* monoclinic SnZnSi2O6 in C2/c, (100)-plane biaxial strain: +2.25%, cell clamped out of plane: r²SCAN (remark: doubtful) reciprocal of the direction-averaged inverse hole effective mass 5.694 m_0
* cubic K2TaNbO6 in Fm-3m: HSE06@PBE computed energy band gap 3.67 eV [experiment: KTa0.5Nb0.5O3 (alloy): band gap 3.6 eV]
* alpha-tungsten trioxide in P4/nmm: PET-OMAD-S (machine-learned potential) lowest zone-center optical phonon frequency (negative if imaginary) -103.9 cm-1
* monoclinic SnGe2SiO8 in P2/m, (001) plane strained biaxially by +0.5%: HSE06@PBE computed energy band gap 3.52 eV
* orthorhombic SnGe3 in Cmcm: LDA (remark: without LO-TO splitting) maximum zone-center phonon frequency (no LO-TO splitting) 267 cm-1
* copper aluminate spinel: PBEsol total magnetic moment per atom 0.14 μ_B/atom
* orthorhombic W3MoO12 in Amm2, +1.2% uniaxial strain parallel to [010]: r²SCAN (remark: doubtful) reciprocal of the direction-averaged inverse hole effective mass 1.615 m_0
* LiCoOSe in R3m, at 4.5 GPa: PET-OMat-S (machine-learned potential) mean atomic volume 11.9 Å3/atom